Computed values

wurtzite Al$_{0.67}$Sc$_{0.33}$N(0001) capacitor with Ru(0001) electrodes under short-circuit boundary conditions, 8 cation planes thick, ordered alloy with zigzag chains of the rarer cation, hcp Ru strained to fit the film, abrupt single-domain model, polarized from bottom to top, with one N moved from the film's outermost layer into the electrode at the top interface, one per 83 Å², neutral cell, planes counted from the interface that the polarization points away from by r2SCAN+rVV10 (remark: not checked against measurements) -> density of states at the Fermi level in cation plane 1 0.028 per eV per cation, density of states at the Fermi level in cation plane 2 0.0030 per eV per cation, density of states at the Fermi level in cation plane 3 0.00039 per eV per cation, density of states at the Fermi level in cation plane 4 7.5e-05 per eV per cation, density of states at the Fermi level in cation plane 5 0.00021 per eV per cation, density of states at the Fermi level in cation plane 6 0.00099 per eV per cation
monoclinic P21/c HfO$_2$ (001) sandwiched between O-terminated IrO$_2$(100) electrodes under short-circuit conditions, 8 cation planes thick, clamped to the polar phase's lattice, twofold axis a along the polar phase's long axis, rutile IrO2 strained to fit the film, abrupt single-domain model, planes counted from an interface, mean of both sides by r2SCAN+rVV10 (remark: not checked against measurements; the electrode is strained by up to 5.1%; an electrode reconstructed) -> density of states at the Fermi level in cation plane 1 0.0485 per eV per cation, density of states at the Fermi level in cation plane 2 0.00205 per eV per cation, density of states at the Fermi level in cation plane 3 0.000195 per eV per cation, density of states at the Fermi level in cation plane 4 1.65e-05 per eV per cation
a shorted capacitor of polar (Pca21) ZrO2 (001) between Mo(110) electrodes, 8 cation planes thick, bcc Mo strained to fit the film, abrupt single-domain model, polarization counted from cubic fluorite, with 1 O removed for each outermost cation at its top interface, polarized toward the top interface, planes counted from the interface that the polarization points away from by r2SCAN+rVV10 (remark: not checked against measurements) -> density of states at the Fermi level in cation plane 1 0.10 per eV per cation, density of states at the Fermi level in cation plane 2 0.0074 per eV per cation, density of states at the Fermi level in cation plane 3 0.00047 per eV per cation, density of states at the Fermi level in cation plane 4 0.00011 per eV per cation, density of states at the Fermi level in cation plane 5 0.00055 per eV per cation, density of states at the Fermi level in cation plane 6 0.0069 per eV per cation
Pt(111)/wz-Al$_{0.67}$Sc$_{0.33}$N(0001)/Pt(111) heterostructure under short-circuit conditions, 8 cation planes thick, ordered alloy with zigzag chains of the rarer cation, fcc Pt strained to fit the film, abrupt single-domain model, with Hf in place of all the outermost cations at its top interface, polarized toward the top interface, planes counted from the interface that the polarization points away from by r2SCAN+rVV10 (remark: not checked against measurements) -> density of states at the Fermi level in cation plane 1 0.021 per eV per cation, density of states at the Fermi level in cation plane 2 0.0042 per eV per cation, density of states at the Fermi level in cation plane 3 0.00040 per eV per cation, density of states at the Fermi level in cation plane 4 9.8e-05 per eV per cation, density of states at the Fermi level in cation plane 5 7e-05 per eV per cation, density of states at the Fermi level in cation plane 6 0.00039 per eV per cation
Al(111)/wz-AlN(0001)/Al(111) heterostructure under short-circuit conditions, 8 cation planes thick, fcc Al strained to fit the film, abrupt single-domain model, polarized from bottom to top, with one N vacancy in the layer of cation plane 2 from the bottom, one per 58 Å², neutral cell, planes counted from the interface that the polarization points away from by r2SCAN+rVV10 (remark: not checked against measurements; an electrode reconstructed) -> density of states at the Fermi level in cation plane 1 0.0042 per eV per cation, density of states at the Fermi level in cation plane 2 0.0012 per eV per cation, density of states at the Fermi level in cation plane 3 9.5e-05 per eV per cation, density of states at the Fermi level in cation plane 4 1.3e-05 per eV per cation, density of states at the Fermi level in cation plane 5 3.9e-05 per eV per cation, density of states at the Fermi level in cation plane 6 0.00033 per eV per cation
a shorted capacitor of polar (Pca21) Hf0.5Zr0.5O2 (001) between Ti-ended TiN(111) electrodes, 8 cation planes thick, ordered alloy, rock-salt TiN strained to fit the film, abrupt single-domain model, polarization counted from cubic fluorite, with 1/2 H added for each outermost cation at its top interface, polarized away from the top interface, planes counted from the interface that the polarization points away from by r2SCAN+rVV10 (remark: not checked against measurements; the film became distorted at an interface) -> density of states at the Fermi level in cation plane 1 0.27 per eV per cation, density of states at the Fermi level in cation plane 2 0.021 per eV per cation, density of states at the Fermi level in cation plane 3 0.0019 per eV per cation, density of states at the Fermi level in cation plane 4 0.00034 per eV per cation, density of states at the Fermi level in cation plane 5 0.0011 per eV per cation, density of states at the Fermi level in cation plane 6 0.014 per eV per cation
a shorted capacitor of polar (Pca21) Hf0.5Zr0.5O2 (001) between Si-ended CoSi2(001) electrodes, 8 cation planes thick, ordered alloy, fluorite-type CoSi2 strained to fit the film, abrupt single-domain model, polarization counted from cubic fluorite, with 1/2 H added for each outermost cation at its top interface, polarized toward the top interface, planes counted from the interface that the polarization points away from by r2SCAN+rVV10 (remark: not checked against measurements; the electrode is strained by up to 5.1%) -> density of states at the Fermi level in cation plane 1 0.065 per eV per cation, density of states at the Fermi level in cation plane 2 0.0071 per eV per cation, density of states at the Fermi level in cation plane 3 0.00026 per eV per cation, density of states at the Fermi level in cation plane 4 2.1e-05 per eV per cation, density of states at the Fermi level in cation plane 5 5.1e-05 per eV per cation, density of states at the Fermi level in cation plane 6 0.00041 per eV per cation
polar Pca2_1 Hf$_{0.5}$Zr$_{0.5}$O$_2$(001) slab between two HfN(110) electrodes held at the same potential, 8 cation monolayers, ordered alloy, rock-salt HfN coherently strained to the film, ideal abrupt single-domain model, polarization with respect to cubic fluorite (Fm-3m), planes numbered starting at the interface P points away from by r2SCAN+rVV10 (remark: not checked against measurements; the electrode is strained by up to 5.1%) -> density of states at the Fermi level in cation plane 1 0.13 per eV per cation, density of states at the Fermi level in cation plane 2 0.0064 per eV per cation, density of states at the Fermi level in cation plane 3 0.00083 per eV per cation, density of states at the Fermi level in cation plane 4 0.00048 per eV per cation, density of states at the Fermi level in cation plane 5 0.0032 per eV per cation, density of states at the Fermi level in cation plane 6 0.029 per eV per cation
a shorted capacitor of polar (Pca21) Hf0.5Zr0.5O2 (001) between W(110) electrodes, 8 cation planes thick, ordered alloy, bcc W strained to fit the film, abrupt single-domain model, polarization counted from cubic fluorite, with Ru in place of the metal of the electrode's first plane at its top interface, polarized toward the top interface, planes counted from the interface that the polarization points away from by r2SCAN+rVV10 (remark: not checked against measurements; an electrode reconstructed) -> density of states at the Fermi level in cation plane 1 0.093 per eV per cation, density of states at the Fermi level in cation plane 2 0.0049 per eV per cation, density of states at the Fermi level in cation plane 3 0.00023 per eV per cation, density of states at the Fermi level in cation plane 4 2e-05 per eV per cation, density of states at the Fermi level in cation plane 5 3.9e-05 per eV per cation, density of states at the Fermi level in cation plane 6 0.00058 per eV per cation
a shorted capacitor of polar (Pca21) Hf0.5Zr0.5O2 (111) between Ir(111) electrodes, 6 cation planes thick, ordered alloy, fcc Ir strained to fit the film, abrupt single-domain model, polarization counted from cubic fluorite, with 1 O added for each outermost cation at its top interface, polarized toward the top interface, planes counted from the interface that the polarization points away from by r2SCAN+rVV10 (remark: not checked against measurements) -> density of states at the Fermi level in cation plane 1 0.042 per eV per cation, density of states at the Fermi level in cation plane 2 0.0024 per eV per cation, density of states at the Fermi level in cation plane 3 0.00014 per eV per cation, density of states at the Fermi level in cation plane 4 0.00015 per eV per cation, density of states at the Fermi level in cation plane 5 0.0025 per eV per cation, density of states at the Fermi level in cation plane 6 0.049 per eV per cation
a shorted capacitor of wurtzite Al0.67Sc0.33N (0001) between Ti-ended TiN(111) electrodes, 8 cation planes thick, ordered alloy with zigzag chains of the rarer cation, rock-salt TiN strained to fit the film, single domain, with 1/3 O added for each outermost cation at its top interface, polarized away from the top interface, planes counted from the interface that the polarization points away from by r2SCAN+rVV10 (remark: not checked against measurements; the electrode is strained by up to 5.6%; an interface reacted) -> density of states at the Fermi level in cation plane 1 0.19 per eV per cation, density of states at the Fermi level in cation plane 2 0.089 per eV per cation, density of states at the Fermi level in cation plane 3 0.0078 per eV per cation, density of states at the Fermi level in cation plane 4 0.00045 per eV per cation, density of states at the Fermi level in cation plane 5 0.00026 per eV per cation, density of states at the Fermi level in cation plane 6 0.0012 per eV per cation
short-circuited NiSi$_2$(001)/AlN(0001)/NiSi$_2$(001) capacitor with a wurtzite film and Ni-terminated electrodes, 8 cation planes thick, fluorite-type NiSi2 strained to fit the film, abrupt single-domain model, polarized from bottom to top, with one N vacancy in the outermost layer at the top interface, one per 75 Å², neutral cell, planes counted from the interface that the polarization points away from by r2SCAN+rVV10 (remark: not checked against measurements; an electrode reconstructed) -> density of states at the Fermi level in cation plane 1 0.0041 per eV per cation, density of states at the Fermi level in cation plane 2 0.00049 per eV per cation, density of states at the Fermi level in cation plane 3 4.9e-05 per eV per cation, density of states at the Fermi level in cation plane 4 1.4e-05 per eV per cation, density of states at the Fermi level in cation plane 5 4.9e-05 per eV per cation, density of states at the Fermi level in cation plane 6 0.00056 per eV per cation
short-circuited ZrB$_2$(0001)/ZrO$_2$(001)/ZrB$_2$(0001) capacitor with a polar Pca2_1 film and Zr-terminated electrodes, film thickness 8 cation planes, AlB$_2$-type ZrB$_2$ electrodes strained to the film, sharp interfaces, single domain, cubic fluorite reference for P, plane index increasing in the direction of P by r2SCAN+rVV10 (remark: not checked against measurements; the film became distorted at an interface) -> density of states at the Fermi level in cation plane 1 0.092 per eV per cation, density of states at the Fermi level in cation plane 2 0.0098 per eV per cation, density of states at the Fermi level in cation plane 3 0.0016 per eV per cation, density of states at the Fermi level in cation plane 4 0.00034 per eV per cation, density of states at the Fermi level in cation plane 5 0.0013 per eV per cation, density of states at the Fermi level in cation plane 6 0.019 per eV per cation
a shorted capacitor of tetragonal (P4mm) BaTiO3 (001) between Cr(001) electrodes, 17 cation planes thick, ending in BaO, bcc Cr strained to fit the film, started as one domain, polarity named as it started, planes counted from the interface that the polarization points away from by r2SCAN+rVV10 (remark: not checked against measurements; the film split into two opposed domains, so its polarization and field are only means) -> density of states at the Fermi level in cation plane 1 0.050 per eV per cation, density of states at the Fermi level in cation plane 2 0.42 per eV per cation, density of states at the Fermi level in cation plane 3 0.0065 per eV per cation, density of states at the Fermi level in cation plane 4 0.63 per eV per cation, density of states at the Fermi level in cation plane 5 0.0083 per eV per cation, density of states at the Fermi level in cation plane 6 0.66 per eV per cation
short-circuited RuO$_2$(100)/Hf$_{0.5}$Zr$_{0.5}$O$_2$(001)/RuO$_2$(100) capacitor with a polar Pca2_1 film and O-terminated electrodes, 8 cation planes thick, ordered alloy, rutile RuO2 strained to fit the film, abrupt single-domain model, polarization counted from cubic fluorite, with 1 O added for each outermost cation at its top interface, polarized toward the top interface, planes counted from the interface that the polarization points away from by r2SCAN+rVV10 (remark: not checked against measurements) -> density of states at the Fermi level in cation plane 1 0.044 per eV per cation, density of states at the Fermi level in cation plane 2 0.0033 per eV per cation, density of states at the Fermi level in cation plane 3 0.00073 per eV per cation, density of states at the Fermi level in cation plane 4 0.00034 per eV per cation, density of states at the Fermi level in cation plane 5 0.0012 per eV per cation, density of states at the Fermi level in cation plane 6 0.0017 per eV per cation
short-circuited TiN(111)/AlN(0001)/TiN(111) capacitor with a wurtzite film and Ti-terminated electrodes, 8 cation planes thick, rock-salt TiN strained to fit the film, abrupt single-domain model, with 2/3 N added for each outermost cation at its top interface, polarized toward the top interface, planes counted from the interface that the polarization points away from by r2SCAN+rVV10 (remark: not checked against measurements) -> density of states at the Fermi level in cation plane 1 0.016 per eV per cation, density of states at the Fermi level in cation plane 2 0.0010 per eV per cation, density of states at the Fermi level in cation plane 3 0.00014 per eV per cation, density of states at the Fermi level in cation plane 4 1.6e-05 per eV per cation, density of states at the Fermi level in cation plane 5 1.5e-05 per eV per cation, density of states at the Fermi level in cation plane 6 9.4e-05 per eV per cation